DFT results

| Crystal | Symmetry | Theory | Electronic dielectric constant | Lowest optical phonon frequency ω_opt(Γ) [cm-1] | top of the phonon spectrum at Γ with the LO–TO correction applied [cm-1] |
|---|---|---|---|---|---|
| orthorhombic Ba2SiO4 | Pnma | r2SCAN | 3.35 | 48 | 979 |